| compound | symmetry | functional | remark | enthalpy of mixing ΔH_mix from the Cm end members Ge2Sb2SeTe4 and Sn2Sb2SeTe4 [meV atom⁻¹] |
|---|---|---|---|---|
| SnGeSb2SeTe4 | Cm | DFT-r2SCAN | doubtful: the cell and its end members may not have kept one structure | 8.726 |